DFT results

Ca7La16BeSn8O48 (#1) was studied in HSE06, where its energy of formation equals -2.88 eV per atom.

Within r²SCAN, InAl3Te6 (P31) is found to have an energy of formation of -0.52 eV per atom.